DFT results

[r2SCAN meta-GGA] hydrogen interstitial in a-InGaZnO₄, charge state -1, OH group bound to Zn (1.94 Å) and Ga (1.94 Å) through O, H···O distance to the next O 1.67 Å (remark: a learned potential made the glass; this method's wavenumbers just missed their lab check): harmonic vibrational frequency of the O-H stretch = 3124 1/cm, d_O-H = 0.994 Å, H Bader charge = 0.62 e